1. Zn4Ti3Ge3O16 (space group P1): r2SCAN meta-GGA magnetic moment 0.0 μB per atom
2. VGaO4 (space group P-1): r2SCAN meta-GGA magnetic moment 0.0 μB per atom